Calculations on the reaction Ru(PhEt)(Et-chd) → Ru(PhEt)* + Et-chd* (Ru(PhEt)(Et-chd) = (1-ethyl-1,4-cyclohexadiene)(ethylbenzene)ruthenium) on clean (0001) surface of ruthenium (surface cell area 1.01 nm²) with optB88-vdW//r²SCAN+rVV10 (remark: r2SCAN+rVV10 missed its lab check on barriers; a higher saddle may lie on the way; crowded by its periodic images; the adsorbed molecule has a nearly broken bond) yield an E$_a$ from the adsorbed state of 0.97 eV. With optB88-vdW//rev-vdW-DF2, we obtain for the molybdenum (111) surface with adsorbed CH$_3$C (supercell area of 1.2 nm²) (remark: at best metastable in rev-vdW-DF2) an average formation energy per adsorbate at a coverage of 10.0 nm⁻², relative to gas-phase CH$_4$ and H$_2$ of 1.70 eV and an average formation energy per adsorbate at a coverage of 10.8 nm⁻², relative to gas-phase CH$_4$ and H$_2$ of 1.87 eV. With ωB97M-V/SMD//B3LYP-D4, we obtain for the aqueous cleavage of the Si-O bond of SiF3-OSi(OH)3 (a cluster model of SiO2) by HF2⁻ with NH4⁺ (3 further explicit waters, etchant at 1 mol/L, its parts already together, associative path) (remark: this method missed its lab check; in ωB97M-V/SMD it lies below a neighboring minimum, so is no barrier from that side) a ΔG‡ for H transfer via TS3 measured from the separated reactants at 25 °C of -34.5 kJ mol⁻¹. With RPBE, we obtain for the W–vacancy pair moving on the Ti sublattice in α-Ti (path: the lowest for long-range travel within one plane) a migration barrier E$_m$ of 0.58 eV. With LAK on r²SCAN geometries, we obtain for a Zn atom (bonded to 4 O; 2.59 Å from the defect) at interstitial H (charge +1; as a hydroxyl; nearest metals Ga at 2.4 Å, Zn at 2.6 Å, Ga at 3.2 Å, In at 3.2 Å and Ga at 3.4 Å) in a-InGaZnO$_4$ at a low density of 4.75 g/cm³ (remark: such values missed their lab check; a learned potential made the glass; includes a lasting rearrangement of the glass) a zinc-67 quadrupolar coupling C_Q of 16.1 MHz. Calculations on a Si atom (in H8NSi3; bonded to 2 H and N, and to O of the surface) of the adsorbed product of the step O-H* + SiH3(NSi2H6) → O-SiH2(NSi2H6)* + H2 on amorphous SiO$_2$ with 4.1 OH groups/nm² (surface coverage 0.69 nm⁻²) with r²SCAN ΔSCF on r²SCAN+rVV10 geometries (remark: not checked against measurements; one small patch, and a learned potential made the glass; the surface is metastable, as it has a lower form; the product may have lower forms) yield a Si 2p3/2 XPS chemical shift vs. the Si atom bonded to 3 H and N in the free SiH$_3$(NSi$_2$H$_6$) molecule of 0.34 eV, an initial-state part of the Si 2p3/2 shift (relative to Si bonded to 3 H and N in gaseous SiH3(NSi2H6)) of 0.92 eV and a final-state (screening) part of the Si 2p3/2 shift (relative to Si bonded to 3 H and N in gaseous SiH3(NSi2H6)) of -0.58 eV. Calculations on the gas-phase dissociation Si(OtBu)⁻ → Si + OtBu⁻ with ωB97M-V//ωB97X-D3(BJ) (remark: not checked against measurements) yield a D(0 K) of 3.16 eV. Calculations on N$_2$H$_4$ on N/Ti-terminated TiN(100) with rev-vdW-DF2 (remark: this method missed its lab check on binding energies) yield a free energy of adsorption with harmonic vibrational contributions at 200 °C and 10 Pa of 0.20 eV, a free energy of adsorption with harmonic vibrational contributions at 300 °C and 10 Pa of 0.45 eV and a free energy of adsorption with harmonic vibrational contributions at 400 °C and 10 Pa of 0.70 eV.